Formula	Space group	Theory	Remark	Electron effective mass m* [mₑ]
orthorhombic BaSrBr2I2	Imma	PBEsol	-	0.48
monoclinic Sr2As2O2Te2Se	C2/m	PBEsol	doubtful	0.21
monoclinic Sr5MgSe4S2	C2/m	MVS	doubtful	0.41
tetragonal MgLi2SiTe4	I-42m	mBJ	-	0.47
Hf3S5Te	P31m	rVV10	-	0.59
trigonal Zr2S3Se	P-3m1	HSE06+D3(BJ)	-	0.46
rhombohedral NiSiO3	R3c	r2SCAN	doubtful	5.02
orthorhombic Ga2SeTe2	Imm2	HLE17	-	0.20
tetragonal Li5AuO2Te	P4/mmm	r2SCAN	-	0.50
orthorhombic CdPb2S3 (cadmium lead sulfide)	Immm	r2SCAN	doubtful	0.26
In3Al4P4As3	R3m	AK13	-	0.23
Be2ZnHgS4	P-42m	r2SCAN	-	0.22
monoclinic Rb2AgInI4 (rubidium silver indium iodide)	P2/m	SCAN+rVV10	-	0.41
rhombohedral CaLa2ZrO6 (calcium lanthanum zirconium oxide)	R3	r2SCAN	doubtful	1.45
GaAl2BN4	I-42m	r2SCAN	-	0.39
orthorhombic CsNaMg2SbAs	Imm2	PBEsol	-	0.14